{"formula": "Ba2Zn3S5", "sg": "Cmmm", "xc": "DFT-PBEsol", "volume [Å³/atom]": 24.3}
{"formula": "Rb2FeBr4", "sg": "I4/mmm", "xc": "DFT-r2SCAN", "remark": "not the ground state", "magnetic moment [μB/atom]": 0.57}
{"formula": "Mg3STe2", "sg": "Imm2", "xc": "DFT-HSE06", "remark": "without LO-TO splitting", "highest zone-center phonon [cm-1]": 325}
{"formula": "Cd4Hg3S6Se", "sg": "R3m", "xc": "optB88-vdW", "remark": "doubtful: it includes the strain energy of another functional's geometry", "formation energy [eV/atom]": -0.52}
{"formula": "ScNiCoIn", "sg": "F-43m", "xc": "DFT-PBEsol", "volume [Å³/atom]": 14.6}
{"formula": "RbAlBrCl5", "sg": "P1", "xc": "DFT-r2SCAN", "highest zone-centre vibration of the computed cell [cm⁻¹]": 504.8, "energy of mixing from RbAlBr6 and RbAlCl6 in the P1 structure [meV/atom]": -55.93}
{"formula": "LaNi4In", "sg": "F-43m", "xc": "DFT-r2SCAN", "remark": "without LO-TO splitting", "highest zone-center phonon [cm-1]": 253}
{"formula": "ScPdCuSn", "sg": "F-43m", "xc": "DFT-r2SCAN", "lowest optical phonon at the zone centre (negative if imaginary) [cm⁻¹]": 96.24}
{"formula": "TiCu2Al3", "sg": "P4/mmm", "xc": "rSCAN", "density of states within about 0.2 eV of the Fermi level [states/eV per atom]": 0.360}
{"formula": "HfW2C2", "sg": "Immm", "xc": "SevenNet-l3i5 (machine-learned potential)", "bulk modulus [GPa]": 221}
{"formula": "B19 WIr", "sg": "Pmma", "case": "-0.75% biaxial strain in the (100) plane", "xc": "SCAN", "calculated band gap [eV]": 0.00}
{"formula": "B4N2PAs", "sg": "R3m", "xc": "DFT-HSE06", "volume [Å³/atom]": 9.1}
{"formula": "barium hafnium sulfide", "sg": "Cmmm", "xc": "PET-OMat-S (machine-learned potential)", "volume [Å³/atom]": 25.4}
{"formula": "KCuS", "sg": "Cmcm", "xc": "DFT-HSE06", "highest zone-centre vibration of the computed cell [cm⁻¹]": 307.7}
{"formula": "Mg4CuGa", "sg": "I422", "case": "+3% (100) biaxial strain", "xc": "DFT-r2SCAN", "lowest optical phonon at the zone centre (negative if imaginary) [cm⁻¹]": 100.6}
{"formula": "Ga3B2NAs4", "sg": "R3m", "xc": "DFT-HSE06", "density of states within about 0.2 eV of the Fermi level [states/eV per atom]": 0.036}
{"formula": "Sc2O3", "sg": "C2/m", "case": "on the lattice of Ga2O3", "xc": "HSE06+BSE", "remark": "doubtful: a control may not isolate what it is meant to, or may not be quite as described", "binding energy of the lowest direct exciton [eV]": 0.465, "refractive index at 589 nm with excitons": 2.116, "measured": "unstrained Sc2O3 (Ia-3): refractive index = 1.91"}
{"formula": "PtRh5", "sg": "P-62m", "xc": "DFT-PBEsol", "calculated band gap [eV]": 0.00}
{"formula": "MoGe", "sg": "P213", "xc": "r²SCAN-L", "formation energy [eV/atom]": -0.04}
{"formula": "Cu2AgZn", "sg": "P4/mmm", "xc": "DFT (LDA)", "density of states within about 0.2 eV of the Fermi level [states/eV per atom]": 0.278}
{"formula": "sodium indate", "sg": "P63/mmc", "xc": "DFT-r2SCAN", "remark": "without LO-TO splitting", "highest zone-center phonon [cm-1]": 532}
{"formula": "TiZr5C3", "sg": "R3", "xc": "DFT-HSE06", "calculated band gap [eV]": 0.00}
{"formula": "PbVO2H", "sg": "P4/mmm", "case": "same cell size and shape as BaVO2H", "xc": "DFT-PBEsol", "density of states within about 0.2 eV of the Fermi level [states/eV per atom]": 0.442, "spin polarisation near the Fermi level [%]": 54.57, "largest spin moment on one atom [μB]": 1.325}
{"formula": "HfZrTi2S8", "sg": "P3m1", "xc": "r²SCAN+D3(BJ)", "hole mass (harmonic mean over directions) [m_e]": 0.766}